DFT results

orthorhombic intermetallic TiNbWRu (Pmmm, orthorhombic) / HSEsol / density of states within about 0.4 eV of the Fermi energy 0.506 states/eV per atom
monoclinic TaWN2 (tantalum tungsten nitride) (Pc, monoclinic) / r2SCAN+SOC / density of states within about 0.4 eV of the Fermi energy 0.347 states/eV per atom / ΔH_mix relative to WN (I41md) and TaN (I41md) -6.211 meV/atom
tetragonal Fe5B2Si (I4/mcm, tetragonal), nickel substitutional on iron (3-fold site), 1 out of 20 / r2SCAN / density of states within about 0.4 eV of the Fermi energy 0.536 states/eV per atom / spin polarization near the Fermi level -39.67 % / total spin moment m_s of the cell 41.99 μ_B / largest on-site spin moment 2.587 μ_B
BaPtSnGe2 (I4mm) / HSE06 / density of states within about 0.4 eV of the Fermi energy 0.306 states/eV per atom
Ir3PtAl4 (P4/mmm) / SCAN / density of states within about 0.4 eV of the Fermi energy 0.183 states/eV per atom
L12 Ni3In / PBEsol / density of states within about 0.4 eV of the Fermi energy 1.145 states/eV per atom / spin polarization near the Fermi level -27.39 % / largest on-site spin moment 0.243 μ_B
trigonal intermetallic PtNi3Cu2Al4 (P3m1, trigonal), cadmium substitutional on aluminum (next to 3 Al, 2 Ni and 3 Pt), 1 out of 16 / HSE06 / density of states within about 0.4 eV of the Fermi energy 0.354 states/eV per atom
MgLa4Zn (P4/mmm) / PBEsol / density of states within about 0.4 eV of the Fermi energy 1.199 states/eV per atom
Mg5Rh4Ga2 (P-1) / HSE06 / density of states within about 0.4 eV of the Fermi energy 0.213 states/eV per atom
Ba5Ge2Bi (I4/mcm), neutral Ba interstitial, 32-atom cell / r2SCAN / density of states within about 0.4 eV of the Fermi energy 0.643 states/eV per atom
tetragonal intermetallic Ba2Zn3In4Sn (P-4m2, tetragonal), neutral indium-site vacancy (site 1 of 3), 30-atom simulation cell / r2SCAN / density of states within about 0.4 eV of the Fermi energy 0.368 states/eV per atom
rhombohedral intermetallic Ta3V3Rh2 (R32, rhombohedral), neutral rhodium-site vacancy, 32-atom simulation cell / r2SCAN / density of states within about 0.4 eV of the Fermi energy 0.919 states/eV per atom
trigonal tantalum disilicide (TaSi2) (P3_212, trigonal), potassium substitutional on tantalum, 1 out of 9 / HSE06 / density of states within about 0.4 eV of the Fermi energy 0.227 states/eV per atom
cubic HfZr3O (hafnium zirconium oxide) (Pm-3m, cubic) / HSE12 / density of states within about 0.4 eV of the Fermi energy 0.497 states/eV per atom
tetragonal Cr5MnSi2 (chromium manganese silicide) (P-4m2, tetragonal) / optB88-vdW / density of states within about 0.4 eV of the Fermi energy 0.792 states/eV per atom
orthorhombic Ti2NbSi6 (titanium niobium silicide) (C222, orthorhombic), neutral hydrogen interstitial, 36-atom simulation cell / LDA / density of states within about 0.4 eV of the Fermi energy 0.305 states/eV per atom